Simulation summary

Compound & Symmetry & System & Functional & Remark & Result \\
\hline
anatase (TiO$_2$) & - & Ti-site vanadium, total magnetization (μB): 0 for q = +1, 1 for q = 0 & HISS & the carrier changes its orbital on the way; the host also self-traps holes; such barriers missed their lab check, and real ones can be far lower & height of the crossing point above the initial-state minimum in the configuration coordinate diagram, hole capture at q = 0 0.47 eV; Marcus-theory energy barrier to hole capture, initial charge 0 0.19 eV \\
α-Al$_2$O$_3$ & R$\bar{3}$c & Ni interstitial, total magnetization (μB): 1 for q = -1, 0 for q = -2 & r²SCAN & one charge is never the lowest (negative U); one vibration describes it poorly; such barriers missed their lab check, and real ones can be far lower & electron capture barrier E$_b$ (classical, CCD, initial charge state q = -1) 0.18 eV \\